First-principles data

Compound  System  Method  D(E) averaged from about 0.4 eV below to about 0.4 eV above E$_{F}$ [states/eV per atom]
alpha-SnO  nitrogen replacing oxygen ($\mathrm{N_{O}}$), 5% N-doped  r²SCAN  0.076